First-principles data

| formula | system | functional | EA [eV] |
|---|---|---|---|
| SrTe | (110) film, about 9 Å thick | LDA | 2.25 |